First-principles data

Crystal & Symmetry & Case & Functional & Remark & ΔEf [eV per atom] \\
\hline
Zn3Cd3Te3SSe2 & Cm & - & r²SCAN & - & -0.65 \\
vanadium germanide (V5Ge) & Cmmm & - & r2SCAN+D3(BJ)-ATM+SOC & - & -0.23 \\
ordered CdAl0.25Ga0.75AsS & R3m & - & SevenNet-0 (machine-learned potential) & - & -0.51 \\
hafnium zirconium niobium sulfide (Hf2ZrNbS8) & Pm & isolated sheet, number of layers: 1 & vdW-DF3-opt2 & doubtful: it includes the strain energy of another functional's geometry & -1.49 \\
HfNb2N & P4/nmm & - & PET-MAD-S 1.6 (machine-learned potential) & - & -0.93 \\
AgAu7CuSn2 intermetallic & Cm & - & r²SCAN & - & -0.03 \\
HfLi3AuHg & P3m1 & - & MACE-MPA-0 (machine-learned potential) & - & -0.25 \\
Pd4Ag5 intermetallic & I4/mmm & - & r²SCAN & - & -0.07 \\